First-principles data

Task: estimate the r2SCAN result for defect complex V_O + 2 F near the heterointerface of an amorphous Al2O3 film on amorphous InGaZnO4 (d_int = 1.4 Å (in a-Al2O3, from interface #2)) (remark: one site in one model; shallow levels aren't counted).
Answer: stable charge across the gap of amorphous InGaZnO4 0.00 e